Computed values

With r²SCAN, we obtain for Ba₂CaSiO₅ (#111) a conduction-band effective mass of 0.43 mₑ. With r²SCAN, we obtain for Zr₂CN₄ (#164) a conduction-band effective mass of 0.73 mₑ.